Calculated properties

* wurtzite AlN in P63mc, Hf on Al's site next to Li on Al's site, charge 0, spin 1/2, about C1 symmetry, nucleus: Al with 4 N at 1.87 to 1.89 Å, 1.89 Å from the atom with the most spin, the lower in isotropic coupling's size of 2 such: PBEsol on HSE06 geometries (remark: the sign means little, as η is near 1) e²qQ/h of ²⁷Al 2.60 MHz